Calculated properties

| compound | symmetry | method | result |
|---|---|---|---|
| ScMnRh2 | P4/mmm, No. 123 | r²SCAN | average partial charge on scandium by Bader partitioning 1.56 e; average partial charge on manganese by Bader partitioning 0.77 e; average partial charge on rhodium by Bader partitioning -1.16 e |
| La7Pd3 | P6_3mc, No. 186 | r²SCAN | average partial charge on lanthanum by Bader partitioning 0.79 e; average partial charge on palladium by Bader partitioning -1.84 e |
| SrCuSi | P-6m2, No. 187 | r²SCAN | average partial charge on strontium by Bader partitioning 1.39 e; average partial charge on copper by Bader partitioning -0.61 e; average partial charge on silicon by Bader partitioning -0.78 e |
| Cs2Ce2CdS6 | C2/m, No. 12 | r²SCAN+rVV10 | average partial charge on cesium by Bader partitioning 0.82 e; average partial charge on cerium by Bader partitioning 1.98 e; average partial charge on cadmium by Bader partitioning 1.02 e; average partial charge on sulfur by Bader partitioning -1.10 e |
| Tl2UCl6 | P2_1/c, No. 14 | r²SCAN+U | average partial charge on thallium by Bader partitioning 0.79 e; average partial charge on uranium by Bader partitioning 2.42 e; average partial charge on chlorine by Bader partitioning -0.67 e |
| Ca4MgAl2Si3O14 | P1, No. 1 | r²SCAN | average partial charge on calcium by Bader partitioning 1.65 e; average partial charge on magnesium by Bader partitioning 1.75 e; average partial charge on aluminum by Bader partitioning 2.56 e; average partial charge on silicon by Bader partitioning 3.30 e; average partial charge on oxygen by Bader partitioning -1.67 e |
| MnFeO(BO3) | Pnma, No. 62 | r²SCAN+U | average partial charge on manganese by Bader partitioning 1.60 e; average partial charge on iron by Bader partitioning 1.91 e; average partial charge on boron by Bader partitioning 2.41 e; average partial charge on oxygen by Bader partitioning -1.48 e |
| C24H22CuN4O10S2 | P-1, No. 2 | r²SCAN+rVV10 | average partial charge on nitrogen by Bader partitioning -1.34 e; average partial charge on hydrogen by Bader partitioning 0.23 e; average partial charge on copper by Bader partitioning 1.24 e; average partial charge on carbon by Bader partitioning 0.23 e; average partial charge on oxygen by Bader partitioning -1.33 e; average partial charge on sulfur by Bader partitioning 3.40 e |
| CaZn2Ge2 | P4/nmm, No. 129 | r²SCAN | average partial charge on calcium by Bader partitioning 1.42 e; average partial charge on zinc by Bader partitioning 0.07 e; average partial charge on germanium by Bader partitioning -0.78 e |
| LaIn3 | I4/mmm, No. 139 | r²SCAN | average partial charge on lanthanum by Bader partitioning 1.24 e; average partial charge on indium by Bader partitioning -0.41 e |
| SrCa2Cl6 | P-31m | r²SCAN+rVV10 | average partial charge on strontium by Bader partitioning 1.66 e; average partial charge on calcium by Bader partitioning 1.60 e; average partial charge on chlorine by Bader partitioning -0.81 e |
| Ba4Cu3TiO9 | Pm-3n, No. 223 | r²SCAN+U | average partial charge on barium by Bader partitioning 1.53 e; average partial charge on copper by Bader partitioning 1.01 e; average partial charge on titanium by Bader partitioning 2.33 e; average partial charge on oxygen by Bader partitioning -1.28 e |
| MgCPH6Cl3 | P1 | r²SCAN+rVV10 | average partial charge on magnesium by Bader partitioning 1.74 e; average partial charge on carbon by Bader partitioning -0.79 e; average partial charge on phosphorus by Bader partitioning 2.69 e; average partial charge on hydrogen by Bader partitioning -0.18 e; average partial charge on chlorine by Bader partitioning -0.85 e |
| LuPdCuCd | F-43m, No. 216 | r²SCAN | average partial charge on lutetium by Bader partitioning 1.65 e; average partial charge on palladium by Bader partitioning -1.07 e; average partial charge on copper by Bader partitioning -0.54 e; average partial charge on cadmium by Bader partitioning -0.03 e |
| CaPd3In6 | P2_1/m, No. 11 | r²SCAN | average partial charge on calcium by Bader partitioning 1.38 e; average partial charge on palladium by Bader partitioning -0.95 e; average partial charge on indium by Bader partitioning 0.25 e |
| MgRhAs | P4/nmm, No. 129 | r²SCAN | average partial charge on magnesium by Bader partitioning 1.62 e; average partial charge on rhodium by Bader partitioning -0.67 e; average partial charge on arsenic by Bader partitioning -0.95 e |
| BaYSn2 | P4/mmm | r²SCAN | average partial charge on barium by Bader partitioning 1.15 e; average partial charge on yttrium by Bader partitioning 1.55 e; average partial charge on tin by Bader partitioning -1.35 e |
| K4BrCl3 | Cmmm, No. 65 | r²SCAN+rVV10 | average partial charge on potassium by Bader partitioning 0.85 e; average partial charge on bromine by Bader partitioning -0.82 e; average partial charge on chlorine by Bader partitioning -0.85 e |
| YMgInSe3 | Cmcm, No. 63 | r²SCAN+rVV10 | average partial charge on yttrium by Bader partitioning 1.95 e; average partial charge on magnesium by Bader partitioning 1.63 e; average partial charge on indium by Bader partitioning 0.66 e; average partial charge on selenium by Bader partitioning -1.41 e |
| Pd2AuIn2 | Cmc21 | r²SCAN | average partial charge on palladium by Bader partitioning -0.42 e; average partial charge on gold by Bader partitioning -0.63 e; average partial charge on indium by Bader partitioning 0.74 e |
| YPt2In5 | Immm, No. 71 | r²SCAN | average partial charge on yttrium by Bader partitioning 1.84 e; average partial charge on platinum by Bader partitioning -1.58 e; average partial charge on indium by Bader partitioning 0.27 e |
| La4SbPTe2 | P2/m, No. 10 | r²SCAN+rVV10 | average partial charge on lanthanum by Bader partitioning 1.58 e; average partial charge on antimony by Bader partitioning -1.69 e; average partial charge on phosphorus by Bader partitioning -1.89 e; average partial charge on tellurium by Bader partitioning -1.37 e |
| Ti3C2S | P6_3/mmc, No. 194 | r²SCAN | average partial charge on titanium by Bader partitioning 1.71 e; average partial charge on carbon by Bader partitioning -1.93 e; average partial charge on sulfur by Bader partitioning -1.26 e |
| Ag5Se | Cmmm, No. 65 | r²SCAN | average partial charge on silver by Bader partitioning 0.12 e; average partial charge on selenium by Bader partitioning -0.58 e |
| SrBeTh2N4 | Cmcm, No. 63 | r²SCAN | average partial charge on strontium by Bader partitioning 1.51 e; average partial charge on beryllium by Bader partitioning 1.67 e; average partial charge on thorium by Bader partitioning 2.39 e; average partial charge on nitrogen by Bader partitioning -1.99 e |
| La3PtAu3 | C2/m, No. 12 | r²SCAN | average partial charge on lanthanum by Bader partitioning 1.57 e; average partial charge on platinum by Bader partitioning -1.12 e; average partial charge on gold by Bader partitioning -1.19 e |
| BaCu(CO3)F2 | Pbcm | r²SCAN | average partial charge on barium by Bader partitioning 1.74 e; average partial charge on copper by Bader partitioning 1.28 e; average partial charge on carbon by Bader partitioning 2.38 e; average partial charge on oxygen by Bader partitioning -1.28 e; average partial charge on fluorine by Bader partitioning -0.78 e |
| La2Ni3P4 | P-4m2, No. 115 | r²SCAN | average partial charge on lanthanum by Bader partitioning 1.57 e; average partial charge on nickel by Bader partitioning -0.02 e; average partial charge on phosphorus by Bader partitioning -0.77 e |
| VFe2Ni6 | C2/m, No. 12 | r²SCAN | average partial charge on vanadium by Bader partitioning 1.04 e; average partial charge on iron by Bader partitioning 0.28 e; average partial charge on nickel by Bader partitioning -0.27 e |
| LaYInGa | F-43m, No. 216 | r²SCAN | average partial charge on lanthanum by Bader partitioning 1.16 e; average partial charge on yttrium by Bader partitioning 1.46 e; average partial charge on indium by Bader partitioning -1.34 e; average partial charge on gallium by Bader partitioning -1.28 e |
| SmGa2 | P6/mmm, No. 191 | r²SCAN | average partial charge on samarium by Bader partitioning 1.49 e; average partial charge on gallium by Bader partitioning -0.75 e |
| Rh2In5 | C2/m, No. 12 | r²SCAN | average partial charge on rhodium by Bader partitioning -0.93 e; average partial charge on indium by Bader partitioning 0.37 e |